Task: estimate the DFT-r2SCAN result for diffusion of the Si self-interstitial along the coincidence interface of Si-terminated CoSi2(111) with β-Si3N4(0001) (matched at 4:1 surface cells, rotated by 0°, Si3N4 strained by -1.2% and -1.2%) (remark: this method missed its lab check; an idealized interface; the defect's lowest form includes an antisite, and might come apart).
Answer: energy change on moving the defect from bulk CoSi2 to the boundary (negative if energetically favourable) -0.67 eV

Q: What does r2SCAN+rVV10//rev-vdW-DF2 give for the elementary step CH3CCH2N(CH3)CH3* → N(CH3)2* + CH3CCH2* on NiSi(111) with mixed Ni/Si termination (remark: the same calculation in rev-vdW-DF2 missed its lab check)?
A: The barrier height from the adsorbed reactant to the transition state is 1.14 eV.

Q: What does DFT-HSE06 give for the vacancy–B complex (VGa–BGa) in α-gallium nitride (net magnetization 2 μB (q = -1), 1 μB (q = -2)) (remark: such values missed their lab check)?
A: The spectral width of the emission at T = 0 K (e⁻ capture, initial q = -1) is 0.40 eV and the emission FWHM at 0 K for hole capture in charge state -2 is 0.35 eV.

Q: What does HSE06-D3(BJ)//r2SCAN+rVV10 give for the reaction N-H* + Ru(C6H6)(chd) → N-Ru(C6H6)(chd·H)* (Ru(C6H6)(chd) = (benzene)(1,3-cyclohexadiene)ruthenium) at a full inhibitor layer of acetylacetone (enol) (bound by Hacac + NH2* → C5H7O2* + NH3; 3.4 per nm²), less one molecule per cell, on amorphous Si3N4 with 4.3 NH2 and 4.3 NH per nm² (1.16 nm² cell) (remark: not checked against measurements; a spectator ligand has slipped on or left its metal; its edge-sharing tetrahedra may be unusually reactive; one patch of a glass that a learned potential made; the slab has a lower form)?
A: The reaction energy before product desorption, relative to the separated reactants is 1.43 eV.

Task: estimate the RPBE result for a Ru atom occupying a Co lattice site (RuCo) in CoSi (cobalt monosilicide) [No. 198] (remark: not checked against measurements).
Answer: relative formation energy of Ru (most stable site = 0) under extreme Co-rich conditions, at which a native defect forms at no energy cost 0.00 eV, relative formation energy of Ru (most stable site = 0) under extreme Si-rich conditions, at which a native defect forms at no energy cost 0.00 eV and ΔE_f relative to the most stable Ru site (midpoint chemical potentials) 0.00 eV

Task: estimate the HSE06-D3(BJ)//r2SCAN+rVV10 result for the reaction SiH2Cl* → SiH2* + Cl* (decomposition of an adsorbed fragment; the group's Cl moves to a surface Si atom that is three or more bonds from its site, and its Si atom bonds to a surface Si atom that is two bonds from its site) at the two atoms of one dimer (Si-SiH2Cl and Si-Cl) on otherwise clean Si(001)-2×1 with in-plane strain ε∥ = +1.5% (2.44 nm² surface cell) (remark: not checked against measurements; a bare dimer is flat rather than buckled in some state; on this stretched face a flat dimer may be lower; the path was followed in a higher electronic state).
Answer: reaction energy ΔE -0.61 eV

Q: What does RPBE-D3//r2SCAN+rVV10 give for atomic hydrogen on bare m-ZrO2(001) (coverage of 0.93 × 10¹⁴ cm⁻²) (remark: not checked against measurements; the surface is metastable, as it has a lower form)?
A: The energy of adsorption, negative when adsorption is favorable is -1.52 eV and the adsorption energy using one-half the total energy of free H2 as the zero is 0.77 eV.

Task: estimate the RPBE//rev-vdW-DF2 result for the reaction HCl* + O* → OH* + Cl* on Si-terminated Mo3Si(110) (remark: not checked against measurements).
Answer: reaction energy at infinite separation of the adsorbed species -1.07 eV

Task: estimate the DFT-PBEsol result for tungsten-on-aluminum-site plus aluminum monovacancy pair in Al5W [No. 182] (remark: the same calculation in r2SCAN missed its lab check on diffusion in compounds; a lower path may exist).
Answer: migration barrier perpendicular to the c axis 1.88 eV, Q⊥c (formation plus migration), stoichiometric crystal at 300 °C 4.61 eV, migration energy in the basal plane, referenced to the lowest-energy metastable state on the migration path 1.36 eV, E_m along c 2.22 eV, activation energy for diffusion along c (formation + migration), stoichiometric crystal at 300 °C 4.96 eV and activation energy for c-axis migration, measured from the lowest-lying metastable configuration on the path 1.75 eV

Task: estimate the LAK on r2SCAN geometries result for SiGe (F-43m) with In on 1.56% of the Si sites (3.7×10²⁰ cm⁻³) (ordered alloy, periodic array of neutral dopants, at the undoped r2SCAN lattice, no spin-orbit coupling) (remark: not checked against measurements).
Answer: number of free holes per dopant atom 1

Q: What does harmonic transition-state theory on rev-vdW-DF2 give for the surface reaction SiHN(C(CH3)(NCH3))(CH3)(ads) → SiN(C(CH3)(NCH3))(CH3)(ads) + H(ads) on Ru(0001) (remark: this method missed its lab check on barriers)?
A: The log10 of the forward rate coefficient in s⁻¹ at 200 °C is 11.3, the log10 of the forward rate coefficient in s⁻¹ at 300 °C is 11.6, the log10 of the forward rate coefficient in s⁻¹ at 400 °C is 11.9 and the log10(k_rev/s⁻¹) at 300 °C, per site at unit coverages is 9.9.

Q: What does DFT-r2SCAN give for an H atom (neighbours In at 1.73 Å (which has 5 O); nearest O at 2.43 and 2.68 Å) at an O vacancy holding two H (charge 0; as two H on metals; the missing O was bonded to 1 In, 1 Ga and 2 Zn; nearest metals Ga at 1.9 Å, Zn at 2.1 Å, Zn at 3.1 Å, In at 3.3 Å and In at 3.4 Å) in amorphous InGaZnO4 (cooled at 270 K/ps) (remark: such values missed their lab check, which had only other elements; a learned potential made the glass; includes a lasting rearrangement of the glass)?
A: The quadrupolar coupling C_Q(²H) is 0.062 MHz and the η_Q is 0.06.